First-principles data

Calculations on the reaction Ru(dmbd)(CO)3 → Ru(dmbd)(CO)2* + CO* (Ru(dmbd)(CO)3 = tricarbonyl(2,3-dimethylbutadiene)ruthenium) at a full inhibitor layer of acetylacetone (enol) (bound by Hacac → C5H7O2* + ½ H2; 3.4 per nm²) on pristine (100) surface of TiN (A = 1.78 nm² per cell) with optB88-vdW//r2SCAN+rVV10 (remark: not checked against measurements; from a constrained structure, not a true saddle) yield a TS energy relative to separated reactants of 3.21 eV and a ΔE‡ shift of the TS level by the inhibitor (inhibited − uninhibited, best site on each) of 4.05 eV. With rev-vdW-DF2//r2SCAN+rVV10, we obtain for the reaction O-H* + MoO2Cl2 → O-MoO2Cl* + HCl at a full inhibitor layer of butanethiol (bound by BuSH + OH* → C4H9S* + H2O; 2.7 per nm²), less one molecule per cell, on amorphous TiO2 with 4.1 OH per nm² (1.46 nm² cell) (remark: not checked against measurements; one patch of a glass that a learned potential made) a TS energy relative to separated reactants of -0.15 eV, an Ea from the adsorbed state of 1.11 eV, a ΔE‡ shift of the TS level by the inhibitor (inhibited − uninhibited, best site on each) of 0.47 eV, a reaction energy with the products still adsorbed, referenced to the separated reactants of -0.44 eV and a reaction energy from the separated reactants to the separated products of -0.22 eV.